HSE06 hybrid DFT predicts that orthorhombic BaScAgTeSe2 (space group Cmc2_1) (remark: doubtful: it includes the strain energy of another functional's geometry) has an energy of mixing from BaScAgSe3 and BaScAgTe3 in the Cmcm structure of 3.625 meV/atom.